PET-OMat-S (machine-learned potential) run on Cu2AlFeS4 (#82) finished: bulk modulus = 72 GPa
DFT-PBEsol run on In3NPSb (Cm) finished: bulk modulus = 62 GPa
MACE-MPA-0 (machine-learned potential) run on Zr2CoGa3 (#194) finished: bulk modulus = 153 GPa
MACE-MPA-0 (machine-learned potential) run on SrAgCuGe2 (#119) finished: bulk modulus = 61 GPa
EAM (force field) run on FeCo5Ni6 (#71) finished: bulk modulus = 174 GPa
DFT-PBEsol run on Sc3RhAl3Si2 (#189) finished: bulk modulus = 118 GPa
SG4 run on AgAu3In8 (#89) finished: bulk modulus = 78 GPa
EAM (force field) run on Ta5Mo2 (#139) finished: bulk modulus = 205 GPa
PET-MAD-S 1.6 (machine-learned potential) run on Zr8In4Al3Ga (#139) finished: bulk modulus = 93 GPa
DFT-r2SCAN run on Ti3Rh3Pt3CuPd2 (#2) finished: bulk modulus = 233 GPa
AM05 run on Sr4O3 (#215) finished: bulk modulus = 47 GPa
SevenNet-l3i5 (machine-learned potential) run on Ag7AuSn (#44) finished: bulk modulus = 86 GPa
MACE-MPA-0+D3(BJ) (machine-learned potential) run on Ca2BiAsO6 (#36) finished: bulk modulus = 73 GPa
PET-OMat-S (machine-learned potential) run on Mg2Cd4Te3Se3 (#1) finished: bulk modulus = 39 GPa
EAM (force field) run on TiAg4 (Immm) finished: bulk modulus = 100 GPa
DFT-PBEsol run on AuAg4Sn (#38) finished: bulk modulus = 110 GPa
MACE-MPA-0 (machine-learned potential) run on ordered ZnS0.8Te0.2 (#82) finished: bulk modulus = 62 GPa
PET-OMat-S (machine-learned potential) run on IrFe3Ru5 (Imm2) finished: bulk modulus = 202 GPa
DFT-PBEsol run on Rb2Li2SeTe (P4mm) finished: bulk modulus = 22 GPa
MACE-MPA-0 (machine-learned potential) run on Mg2CdHgZn4Te8 (#38) finished: bulk modulus = 39 GPa
SevenNet-l3i5 (machine-learned potential) run on Ti3Pd3Ge2Si (P-62m) finished: bulk modulus = 147 GPa
PET-OMAD-S (machine-learned potential) run on ScAg8Zn2 (#12) finished: bulk modulus = 108 GPa
DFT-PBEsol run on V7Sn (I4/mmm) finished: bulk modulus = 184 GPa
PET-OMat-S (machine-learned potential) run on Ta2V2GaGe (C2/m) finished: bulk modulus = 182 GPa